compound & symmetry & functional & remark & formation energy per atom [eV per atom] \\
\hline
rhombohedral Al7PAs6 & R3m & r2SCAN+rVV10 & doubtful: it includes the strain energy of another functional's geometry & -0.62 \\
AuAlTiSe4 & I-4 & optB88-vdW & - & -0.70 \\